An F atom (bonded to Ta; one of 3 alike) of intact adsorbed TaF5 on a-HfO₂ (6.7 OH/nm²) (coverage 0.84 × 10¹⁴ cm⁻²) was studied in r2SCAN+rVV10 (remark: one small patch, and a learned potential made the glass), where its d(F–Ta) equals 1.86 Å and its vertical distance above the highest heavy atom of the adsorbate-free surface equals 1.4 Å.